{"formula": "SnHfS4", "sg": "Imma, #74", "xc": "DFT-r2SCAN", "m_e* [m0]": 0.24}